## amorphous form of InGaZnO4, O atom (bonded to 1 Ga and 2 Zn; to 2 Ga and 2 Zn without the defect; 2.67 Å from the defect) at an O vacancy (charge +2; the missing O was bonded to 1 In, 2 Ga and 1 Zn; nearest metals In at 2.3 Å, Zn at 2.3 Å, Ga at 2.4 Å, Ga at 2.7 Å and Ga at 2.9 Å)
r2SCAN results
remark: such values missed their lab check; a learned potential made the glass; includes a lasting rearrangement of the glass
NQCC C_Q for ¹⁷O: -3.02 MHz
η (EFG): 0.35